DFT results

| compound | space group | case | functional | remark | result |
|---|---|---|---|---|---|
| Au7Bi | Fm-3m, #225 | Bi-site Sb, 1 in every 4 substituted | OFR2 | - | electronic DOS in a window of about ±0.4 eV centered on the Fermi energy 0.330 states/eV per atom |
| MgYbGa4 | P-6m2, #187 | Yb-site Ca, 1 in every 6 substituted | HSEsol | doubtful | electronic DOS in a window of about ±0.4 eV centered on the Fermi energy 0.162 states/eV per atom |
| Sc6IrAg5 | C2/m | neutral Ag vacancy (site 1 of 3), 36-atom cell | PBEsol | - | electronic DOS in a window of about ±0.4 eV centered on the Fermi energy 0.859 states/eV per atom |
| VCu5Al2 | Pmmm, #47 | neutral Cu-site vacancy (next to 4 Al, 2 Cu and 2 V), 32-atom supercell | HSE06 | - | electronic DOS in a window of about ±0.4 eV centered on the Fermi energy 0.196 states/eV per atom; total spin magnetic moment of the cell 0.000 μ_B; largest atomic spin magnetic moment 2.445 μ_B |